Calculated properties

| Formula | Space group | Theory | E(VB) − E(VB−1) [eV] |
|---|---|---|---|
| cubic SrZrO3 | Pm-3m | r2SCAN | 0.00 |
| triclinic Ba3Bi2O6 | P-1 | r2SCAN | 0.03 |
| trigonal K3Na(SeO3)2 | P-3m1 | r2SCAN | 0.13 |
| rhombohedral Cd2Pd3O8 | R-3m | r2SCAN | 0.00 |